Calculated properties

| formula | symmetry | case | functional | remark | result |
|---|---|---|---|---|---|
| SrYPb4 | I-4m2 | - | r2SCAN meta-GGA | - | crystal density 8.338 g/cm³; average nearest-neighbor distance 3.153 Å; lattice parameter a 4.435 Å; cell parameter along the c axis 20.36 Å; mean Pb-site bond distance (CN = 3) 3.020 Å |
| Rh3Al | P63/mmc | - | DFT (PBEsol) | - | mean density of states in a window of roughly ±0.2 eV centred on EF 0.775 states/eV per atom |
| Ga3SbAs2 | I-4m2 | - | DFT-LDA | - | V/N 24.0 Å^3/atom |
| In2Al2N3Sb | Pm | -1.5% isotropic strain within the (100) plane | DFT-LDA | - | mean density of states in a window of roughly ±0.2 eV centred on EF 0.170 states/eV per atom |
| Sr2OsO6 | P-3 | - | HSE06 hybrid DFT | - | calculated smallest direct gap 2.152 eV |
| ordered Ba0.5Ca0.5TiO3 | R3 | - | HSE06 hybrid DFT | - | calculated band gap 5.03 eV |
| L12 FePt3 | Pm-3m | +1.5% [110] uniaxial strain | PBEsol+DMFT | not the ground state | maximum PM-phase persistent d-shell moment 2.919 Bohr magnetons; maximum equal-time d-shell moment 3.055 Bohr magnetons |
| Na2LiTlI4 | Cmmm | - | PET-MAD-S 1.6 (machine-learned potential) | - | V/N 34.0 Å^3/atom |
| WTa2Mo6 | P-31m | - | EAM (force field) | without LO-TO splitting | top zone-centre optical mode 246 cm^-1 |
| VGaF6 | R-3 | - | PBEsol+U+SOC | - | maximum atom-resolved spin moment 1.885 Bohr magnetons; highest atom-resolved orbital moment mL in absolute value 0.046 Bohr magnetons |
| GaSiIO6 | P312 | - | HLE17 | - | direction-averaged hole mass mh (harmonic mean) 0.993 m_0 |
| Na2PbBr4 | Cmmm | - | DFT (PBEsol) | - | total (electronic + ionic) dielectric constant 9.5 |
| Sr3YAl8 | P3m1 | - | DFT (PBEsol) | - | ρ(300 K) 31.8 μΩ·cm |
| AlCuZn2 | P63/mmc | - | DFT-LDA | - | mean density of states in a window of roughly ±0.2 eV centred on EF 0.312 states/eV per atom |
| Cu3AlGa2O6 | C2/m | - | DFT (PBEsol) | - | total (electronic + ionic) dielectric constant 10.2 |
| MgCdZn3S5 | R3m | +1% biaxial strain in the (0001) plane | r2SCAN meta-GGA | - | E_strained − E_unstrained 1.700 meV per atom; avg. in-plane stress (+ = tension) 1.264 GPa |